DFT results

A (010) slab of K$_{2}$NaGaAs$_{2}$ (about 7 Å thick, with Rb for the outermost K) was studied in hybrid DFT (HSE06), where its calculated energy band gap equals 1.04 eV. TaSn$_{2}$(11-20) [P6$_{2}$22, hexagonal] (6.2 Å film) was studied in DFT-PBEsol, where its calculated energy band gap equals 0.00 eV. Within DFT-PBEsol, CdHg$_{4}$Se$_{3}$STe [C222$_{1}$, orthorhombic] is found to have a calculated energy band gap of 0.00 eV. Within HSE12s, Mn$_{2}$Sn$_{3}$O$_{8}$(110) [C2/m, monoclinic] (10.5 Å film) is found to have a calculated energy band gap of 2.67 eV. Within hybrid DFT (HSE06), a (10-10) slab of CoSn (about 10 Å thick, with Pb for the outermost Sn) is found to have a calculated energy band gap of 0.00 eV. NbPdSi(010) [Pnma, orthorhombic] (7.5 Å film) was studied in DFT (r2SCAN), where its calculated energy band gap equals 0.00 eV. Within DFT-PBEsol, an atomically thin sheet of Sc$_{2}$SbAsSTe$_{5}$ is found to have a calculated energy band gap of 0.34 eV. A (100) film of Rb2MgHF3 (about 10 Å thick ({100} on the underlying tetragonal axes), with Tl for the outermost Rb) was studied in HSEsol, where its calculated energy band gap equals 3.30 eV. A (101) slab of Hf$_{3}$Si$_{2}$ (about 8 Å thick) was studied in DFT-PBEsol, where its calculated energy band gap equals 0.00 eV. NaAuSe$_{2}$ [P2$_{1}$/c, monoclinic] was studied in HSE12s+SOC, where its calculated energy band gap equals 1.52 eV. Ti$_{6}$NbVCo$_{8}$ [I4/mmm, tetragonal] was studied in PBEsol+DMFT, where its calculated energy band gap equals 0.00 eV. Within SCAN, IrGeSe [P2$_{1}$, monoclinic] is found to have a calculated energy band gap of 0.90 eV. Within HSE12s+SOC, the (010) surface of Al2B2N3As [Cm] (6.6 Å film) is found to have a calculated energy band gap of 1.62 eV. Zr$_{2}$TaSe$_{6}$ [R-3, rhombohedral] was studied in r2SCAN+rVV10, where its calculated energy band gap equals 0.00 eV. Within hybrid DFT (HSE06), NbPtCu(11-20) [P-6m2, hexagonal] (4.3 Å film) is found to have a calculated energy band gap of 0.00 eV. Within SCAN, Al$_{5}$P$_{2}$As$_{2}$Sb [Cm, monoclinic] is found to have a calculated energy band gap of 1.12 eV.